Calculated properties

[r2SCAN+SOC] Ge2Ru3Sc3Si (space group P-62m, hexagonal), (10-10) face, 6.0 Å thick film: electronic density of states near the Fermi level (within about 0.2 eV) = 0.728 states/eV per atom
[N12] CoCu2Ni (space group P3m1, trigonal), (11-20) face, 7.4 Å thick film: electronic density of states near the Fermi level (within about 0.2 eV) = 0.979 states/eV per atom, spin polarization ratio near the Fermi energy = -62.58 %, maximum site-projected spin moment = 1.689 Bohr magnetons
[HSE06] Sc2SiTe (space group R-3m, rhombohedral), (10-10) face, 3.4 Å thick film: electronic density of states near the Fermi level (within about 0.2 eV) = 0.249 states/eV per atom
[PBEsol] PdCuZnAl (space group P4mm), (110) surface, 10.7 Å film: electronic density of states near the Fermi level (within about 0.2 eV) = 0.352 states/eV per atom
[PBEsol] Ta2C (space group P-31m), (10-11) surface, 10.1 Å film: electronic density of states near the Fermi level (within about 0.2 eV) = 0.501 states/eV per atom
[PBEsol] InSn3Se4 (space group P4/mmm), (110) surface, 14.8 Å film (remark: doubtful: the k-mesh, or the interpolation on it, may be too coarse): electronic density of states near the Fermi level (within about 0.2 eV) = 0.255 states/eV per atom
[r2SCAN] AuSb4Sn5 (space group I4/mmm, tetragonal), (100) face, 8.5 Å thick film (remark: doubtful): electronic density of states near the Fermi level (within about 0.2 eV) = 0.404 states/eV per atom
[HSE06] Cr2La3N6 (space group I4/mmm, tetragonal), (101) face, 11.2 Å thick film: electronic density of states near the Fermi level (within about 0.2 eV) = 0.102 states/eV per atom, spin polarization ratio near the Fermi energy = 96.72 %